Simulation summary

Interstitial H in HfZrO4 (space group P-1) (an ordered alloy) was studied in r2SCAN, where its Bader charge of the H atom (defect charge +1) equals 0.59 e and its Bader charge of the H atom (defect charge -1) equals -0.52 e.